{"compound": "B6As5Sb", "space_group": "Cm", "system": "+2% biaxial strain in the (001) plane, other dimensions held", "method": "GFN1-xTB (tight binding)", "hole effective mass m_h* harmonically averaged over directions [mₑ]": 0.217, "energy relative to the unstrained structure [meV atom⁻¹]": 11.87, "average in-plane stress (tensile positive) [GPa]": 6.655}
{"compound": "tetragonal Ba1 Cu1 F1 Se1", "space_group": "P4/nmm, #129", "method": "WC", "hole effective mass m_h* harmonically averaged over directions [mₑ]": 0.677}